Calculated properties

rhombohedral B$_{4}$Ga$_{3}$InO$_{12}$ in R32
functional: MACE-MPA-0 (machine-learned potential)
elastic stiffness c44: 44.43 GPa
Hill-averaged Poisson ratio: 0.316
aggregate compressional wave velocity V$_{P}$: 7.447 km s⁻¹
transverse elastic wave velocity in the polycrystal: 3.866 km s⁻¹
θ$_{D}$^el: 602.9 K

monoclinic Cd$_{2}$HgMgSe$_{4}$ in Cm
functional: PBEsol
V/N: 27.8 A^3/atom

tetragonal FeMnNi$_{3}$Pd$_{3}$ in P$\bar{4}$m2, uniaxial strain ∥ [110]: -0.5%
functional: PBE
length of lattice vector a: 3.723 Å
c-axis length: 7.567 Å
mass density: 9.599 g/cm³
mean nearest-neighbor separation: 2.620 Å
shortest Ni–X distance (X in the first shell): 2.615 Å
distance from nickel to the furthest atom in its first coordination sphere: 2.679 Å

2H-silver cobaltite in P6$_{3}$/mmc, (0001) in-plane biaxial strain of +1.5%
functional: SevenNet-0 (machine-learned potential)
remark: without LO-TO splitting
highest optical phonon frequency at Γ: 503 1/cm

Pb4SeTe3 in R-3m, -3% uniaxial strain along [11-20]
functional: PBE
strain energy per atom: 4.671 meV atom⁻¹
σ$_{uniaxial}$ (tensile > 0): -1.450 GPa

YLu3Ni4Sb4 in P-43m, at 6 GPa
functional: r²SCAN
remark: without LO-TO splitting
highest optical phonon frequency at Γ: 237 1/cm

tetragonal GaIn$_{2}$P$_{3}$ in I$\bar{4}$m2, (001) in-plane biaxial strain of -3%
functional: GW (G₀W₀@PBE)
calculated direct band gap: 1.584 eV

RuPb2 in P42/mnm
functional: PBE
V/N: 26.9 A^3/atom

trigonal HgTe$_{2}$Zn in P3m1, uniaxial strain ∥ [0001]: +1.5%
functional: Stillinger-Weber (force field)
lowest Γ-point phonon frequency excluding acoustic modes (imaginary reported as negative): 46.46 1/cm

hexagonal ZrBr$_{3}$ (zirconium(III) bromide) in P6$_{3}$/mcm, ε$_{biax}$ = +2.4% in the (11$\bar{2}$0) plane, all other strains zero
functional: optB88-vdW
strain energy per atom: 6.327 meV atom⁻¹
average in-plane stress (tensile positive): 1.212 GPa

trigonal AlBNP in P3m1
functional: PBE
remark: doubtful
static ε$_{r}$: 10.3

Co6Pd in C2/m, -2% biaxial strain in the (100) plane
functional: MEAM (force field)
V/N: 11.5 A^3/atom

hexagonal GeNi$_{3}$Pd$_{3}$Si$_{2}$ in P$\bar{6}$, (0001) in-plane biaxial strain of +1.6%
functional: PBEsol
average DOS within approximately ±0.2 eV of the Fermi level: 0.241 states/eV per atom
strain energy per atom: 3.327 meV atom⁻¹
average in-plane stress (tensile positive): 2.539 GPa

trigonal B$_{2}$GaN$_{2}$P in P3m1, at p = 15 GPa
functional: PBEsol
directionally averaged hole effective mass (harmonic mean): 0.368 mₑ

rutile-type iron difluoride
functional: PBEsol
length of lattice vector a: 4.654 Å
c-axis length: 3.309 Å
mass density: 4.348 g/cm³
mean nearest-neighbor separation: 1.985 Å
measured: a = 4.7 Å (tP6), density = 4.28 g/cm³ (rutile)

trigonal Al$_{3}$As$_{2}$Sb in P3m1
functional: PBE
remark: without LO-TO splitting
highest optical phonon frequency at Γ: 358 1/cm